| Compound | Symmetry | Theory | Calculated bandgap energy [eV] |
|---|---|---|---|
| hexagonal Ta2BP | P63/mmc | HSE06 | 0.0 |